DFT results

KTbS2 in R-3m | TASK | largest spin moment on one atom: 5.798 μB
Cs2NaCoF6 in No. 166 | r2SCAN | largest spin moment on one atom: 3.209 μB